Within DFT-HSE06, 1H-AlCaSi in P-6m2, hexagonal (r2SCAN-relaxed structure) is found to have a product ρλ of resistivity and mean free path (constant mean free path, along a) of 16.9 ×10⁻¹⁶ Ω m², a product ρλ of resistivity and mean free path (constant mean free path, along c) of 25.9 ×10⁻¹⁶ Ω m² and a product ρλ of resistivity and mean free path (constant mean free path, from the conductivity's mean over directions) of 19.1 ×10⁻¹⁶ Ω m².
Within DFT-PBEsol, ZrCu4Ag in F-43m (r2SCAN structure) is found to have a product ρλ of resistivity and mean free path (constant mean free path) of 11.5 ×10⁻¹⁶ Ω m².
trigonal Bi$_2$Pb$_2$Te$_5$ in P-3m1, trigonal (r2SCAN-relaxed structure) was studied in LAK (remark: without dispersion, so weakly bound layers or chains may lie too far apart; its Fermi surface is small, so slight doping could change this greatly; it has a gap, or nearly one, in some functional, so may be no metal), where its product ρλ of resistivity and mean free path (constant mean free path, along a) equals 317 ×10⁻¹⁶ Ω m², its product ρλ of resistivity and mean free path (constant mean free path, along c) equals 919 ×10⁻¹⁶ Ω m² and its product ρλ of resistivity and mean free path (constant mean free path, from the conductivity's mean over directions) equals 405 ×10⁻¹⁶ Ω m².
cubic Ag$_3$Pt in Pm-3m, cubic (r2SCAN-relaxed structure) was studied in r2SCAN+SOC, where its product ρλ of resistivity and mean free path (constant mean free path) equals 11.2 ×10⁻¹⁶ Ω m².
hexagonal PdLaSb in P6$_3$/mmc, hexagonal (r2SCAN-relaxed structure) was studied in r2SCAN+SOC (remark: without dispersion, so weakly bound layers or chains may lie too far apart), where its product ρλ of resistivity and mean free path (constant mean free path, along a) equals 116 ×10⁻¹⁶ Ω m², its product ρλ of resistivity and mean free path (constant mean free path, along c) equals 343 ×10⁻¹⁶ Ω m² and its product ρλ of resistivity and mean free path (constant mean free path, from the conductivity's mean over directions) equals 149 ×10⁻¹⁶ Ω m².
Within LAK, alpha-PdBi2 in C2/m (r2SCAN structure, axes b < c < a) is found to have a product ρλ of resistivity and mean free path (constant mean free path, from the conductivity's mean over directions) of 17.5 ×10⁻¹⁶ Ω m².
orthorhombic Ga$_{13}$Nb$_5$ in Cmmm, orthorhombic (r2SCAN-optimized geometry with lattice parameters c < a < b) was studied in LAK, where its product ρλ of resistivity and mean free path (constant mean free path, along a) equals 25.4 ×10⁻¹⁶ Ω m², its product ρλ of resistivity and mean free path (constant mean free path, along b) equals 49.1 ×10⁻¹⁶ Ω m², its product ρλ of resistivity and mean free path (constant mean free path, along c) equals 21.3 ×10⁻¹⁶ Ω m² and its product ρλ of resistivity and mean free path (constant mean free path, from the conductivity's mean over directions) equals 28.1 ×10⁻¹⁶ Ω m².
CrB-type NbB in Cmcm (r2SCAN structure, axes c < a < b) was studied in r2SCAN+SOC, where its product ρλ of resistivity and mean free path (constant mean free path, along a) equals 19.3 ×10⁻¹⁶ Ω m², its product ρλ of resistivity and mean free path (constant mean free path, along b) equals 13.2 ×10⁻¹⁶ Ω m², its product ρλ of resistivity and mean free path (constant mean free path, along c) equals 12.8 ×10⁻¹⁶ Ω m² and its product ρλ of resistivity and mean free path (constant mean free path, from the conductivity's mean over directions) equals 14.6 ×10⁻¹⁶ Ω m².
Within DFT-HSE06, hexagonal Ga$_4$Nb$_5$ in P6$_3$/mcm, hexagonal (r2SCAN-relaxed structure) is found to have a product ρλ of resistivity and mean free path (constant mean free path, along a) of 29.7 ×10⁻¹⁶ Ω m², a product ρλ of resistivity and mean free path (constant mean free path, along c) of 24.1 ×10⁻¹⁶ Ω m² and a product ρλ of resistivity and mean free path (constant mean free path, from the conductivity's mean over directions) of 27.6 ×10⁻¹⁶ Ω m².
hexagonal Cu$_5$Ca in P6/mmm, hexagonal was studied in TASK (remark: not checked against measurements), where its product ρλ of resistivity and mean free path (constant mean free path, along a) equals 13.4 ×10⁻¹⁶ Ω m², its product ρλ of resistivity and mean free path (constant mean free path, along c) equals 6.54 ×10⁻¹⁶ Ω m² and its product ρλ of resistivity and mean free path (constant mean free path, averaged over directions) equals 9.94 ×10⁻¹⁶ Ω m².
AlTa$_2$C MAX phase in P6$_3$/mmc, hexagonal was studied in RPBE (remark: not checked against measurements), where its product ρλ of resistivity and mean free path (constant mean free path, along a) equals 10.2 ×10⁻¹⁶ Ω m², its product ρλ of resistivity and mean free path (constant mean free path, along c) equals 43.0 ×10⁻¹⁶ Ω m² and its product ρλ of resistivity and mean free path (constant mean free path, averaged over directions) equals 13.7 ×10⁻¹⁶ Ω m².
Heusler AlTaNi$_2$ was studied in DFT-HSE06 (remark: not checked against measurements; the lattice has imaginary phonons at 295 K in one or more functionals), where its product ρλ of resistivity and mean free path (constant mean free path) equals 13.2 ×10⁻¹⁶ Ω m².
Within DFT-r2SCAN, tetragonal CoNb$_4$Si in P4/mcc, tetragonal (r2SCAN-relaxed structure) is found to have a product ρλ of resistivity and mean free path (constant mean free path, along a) of 18.3 ×10⁻¹⁶ Ω m², a product ρλ of resistivity and mean free path (constant mean free path, along c) of 13.2 ×10⁻¹⁶ Ω m² and a product ρλ of resistivity and mean free path (constant mean free path, from the conductivity's mean over directions) of 16.3 ×10⁻¹⁶ Ω m².
cubic Cu$_5$Pd$_5$B$_2$ in F-43m, cubic (r2SCAN-relaxed structure) was studied in DFT-PBEsol, where its product ρλ of resistivity and mean free path (constant mean free path) equals 22.3 ×10⁻¹⁶ Ω m².
tetragonal CuYP$_2$ in P4/nmm, tetragonal (r2SCAN-relaxed structure) was studied in r2SCAN+SOC, where its product ρλ of resistivity and mean free path (constant mean free path, along a) equals 13.2 ×10⁻¹⁶ Ω m², its product ρλ of resistivity and mean free path (constant mean free path, along c) equals 303 ×10⁻¹⁶ Ω m² and its product ρλ of resistivity and mean free path (constant mean free path, from the conductivity's mean over directions) equals 19.4 ×10⁻¹⁶ Ω m².
Within DFT-r2SCAN, MoAs2 in C2/m (r2SCAN structure, axes b < c < a) is found to have a product ρλ of resistivity and mean free path (constant mean free path, from the conductivity's mean over directions) of 26.8 ×10⁻¹⁶ Ω m².
β-PbLi was studied in LAK (remark: not checked against measurements; the lattice has imaginary phonons at 295 K in one or more functionals), where its product ρλ of resistivity and mean free path (constant mean free path) equals 8.37 ×10⁻¹⁶ Ω m².
hexagonal RuTiP in P-62m, hexagonal (r2SCAN-relaxed structure) was studied in LAK, where its product ρλ of resistivity and mean free path (constant mean free path, along a) equals 26.9 ×10⁻¹⁶ Ω m², its product ρλ of resistivity and mean free path (constant mean free path, along c) equals 8.27 ×10⁻¹⁶ Ω m² and its product ρλ of resistivity and mean free path (constant mean free path, from the conductivity's mean over directions) equals 15.4 ×10⁻¹⁶ Ω m².
Within DFT-r2SCAN, Heusler LuCu2In in Fm-3m (r2SCAN structure) is found to have a product ρλ of resistivity and mean free path (constant mean free path) of 13.7 ×10⁻¹⁶ Ω m².
cubic Ga$_4$Ni$_4$Ca$_3$ in I-43m, cubic (r2SCAN-relaxed structure) was studied in r2SCAN+SOC, where its product ρλ of resistivity and mean free path (constant mean free path) equals 23.3 ×10⁻¹⁶ Ω m².
Within r2SCAN+SOC, L10 CdPd (r2SCAN-relaxed structure) is found to have a product ρλ of resistivity and mean free path (constant mean free path, along a) of 14.7 ×10⁻¹⁶ Ω m², a product ρλ of resistivity and mean free path (constant mean free path, along c) of 8.51 ×10⁻¹⁶ Ω m² and a product ρλ of resistivity and mean free path (constant mean free path, from the conductivity's mean over directions) of 11.8 ×10⁻¹⁶ Ω m².
tetragonal AgRbF$_3$ in I4/mcm, tetragonal (r2SCAN-relaxed structure) was studied in LAK, where its product ρλ of resistivity and mean free path (constant mean free path, along a) equals 43.8 ×10⁻¹⁶ Ω m², its product ρλ of resistivity and mean free path (constant mean free path, along c) equals 22.9 ×10⁻¹⁶ Ω m² and its product ρλ of resistivity and mean free path (constant mean free path, from the conductivity's mean over directions) equals 33.6 ×10⁻¹⁶ Ω m².
Within DFT-r2SCAN, β-Bi$_2$Rh (relaxed using the r2SCAN functional, a the shortest axis and c the longest) (remark: without dispersion, so weakly bound layers or chains may lie too far apart) is found to have a product ρλ of resistivity and mean free path (constant mean free path, from the conductivity's mean over directions) of 75.3 ×10⁻¹⁶ Ω m².
orthorhombic NiSc$_3$C$_4$ in Immm, orthorhombic (relaxed using the r2SCAN functional, a the shortest axis and c the longest) was studied in DFT-HSE06, where its product ρλ of resistivity and mean free path (constant mean free path, along a) equals 18.8 ×10⁻¹⁶ Ω m², its product ρλ of resistivity and mean free path (constant mean free path, along b) equals 35.2 ×10⁻¹⁶ Ω m², its product ρλ of resistivity and mean free path (constant mean free path, along c) equals 108 ×10⁻¹⁶ Ω m² and its product ρλ of resistivity and mean free path (constant mean free path, from the conductivity's mean over directions) equals 33.0 ×10⁻¹⁶ Ω m².